DFT results

| Crystal | Symmetry | System | Functional | a [angstrom] | Unit-cell parameter b [angstrom] | Unit cell dimension c [angstrom] | Crystal density [g/cc] | avg. NN distance r_NN [angstrom] | Distance from tellurium to the closest atom in its first coordination shell [angstrom] |
|---|---|---|---|---|---|---|---|---|---|
| ordered Cd0.25Hg0.75S0.25Te0.75 | #25 | +2.25% [100] uniaxial strain | DFT (PBE) | 4.694 | 9.214 | 6.346 | 6.830 | 2.745 | 2.844 |